Calculated properties

Calculations on CdMg3O4 (R-3m) with r²SCAN yield a mean atomic volume of 10.2 Å^3/atom. With RPA@r2SCAN, we obtain for Ti2NbMoC3 (Cm) (remark: doubtful: it includes the strain energy of another functional's geometry) a heat of formation of -0.67 eV atom⁻¹. Calculations on ZnHg2CdTe4 (I-4, no. 82) with HSE06 yield a mean atomic volume of 33.6 Å^3/atom. Calculations on GaFeMn6O2 (Fm-3m, no. 225) with revTPSS (remark: doubtful: it includes the strain energy of another functional's geometry) yield a heat of formation of -0.30 eV atom⁻¹. Calculations on Fe2LaBaO6 (P4/mmm, no. 123) with LDA yield an electronic density of states near the Fermi level (within about 0.2 eV) of 0.386 states/eV per atom, a spin polarisation of the electronic states near the Fermi level of -48.76 % and a maximum atom-resolved spin moment of 2.762 Bohr magnetons. Calculations on C8H18N2Te4 (C2/m, no. 12) (at a pressure of 1 GPa) with r2SCAN+D3(BJ) yield an electron effective mass m* of 1.39 m_e. With BEEF-vdW, we obtain for Mn2Pt3Zn (P-3m1) (remark: not the ground state) a heat of formation of -0.43 eV atom⁻¹. With r2SCAN+rVV10, we obtain for Bi2Se (P-3m1, no. 164) a mean atomic volume of 31.8 Å^3/atom. With HSE06, we obtain for Li2MgCdAs2 (P-4m2) a theoretical band-gap energy of 1.58 eV. Calculations on Au3AgIn3Sb2 (F222) with HSE06 yield an electronic density of states near the Fermi level (within about 0.4 eV) of 0.264 states/eV per atom. Calculations on Nb2TiN3 (Immm) (-1.5% biaxial strain in the (100) plane) with r²SCAN yield an electronic density of states near the Fermi level (within about 0.2 eV) of 0.417 states/eV per atom, an E_strained − E_unstrained of 8.587 meV atom⁻¹ and an average in-plane normal stress (+ tensile, − compressive) of -9.151 GPa. With MACE-MPA-0 (machine-learned potential), we obtain for PtO2 (platinum dioxide) (Pa-3, no. 205) (biaxially strained by -2.4% in the (111) plane) an E_strained − E_unstrained of 15.61 meV atom⁻¹ and an average in-plane normal stress (+ tensile, − compressive) of -10.52 GPa.